Calculated properties

| formula | case | functional | remark | per-cell infrared absorption intensity for light polarized normal to the surface [km/mol] |
|---|---|---|---|---|
| amorphous SiO₂ with 4.1 OH/nm² | band of the O-H stretch of weakly hydrogen-bonded OH bonded to Hf and Si (one mode per cell) at the reacting site after the step (O)2HfCl2* + H2O → (O)2HfCl(OH)* + HCl (earlier: HfCl4 binds at O-H and loses Cl as HCl, then the grafted group loses Cl as HCl to another O-H), 1.5 nm² surface cell | rev-vdW-DF2 | not checked against measurements; one small patch, and a learned potential made the glass; the product may have lower forms | 34 |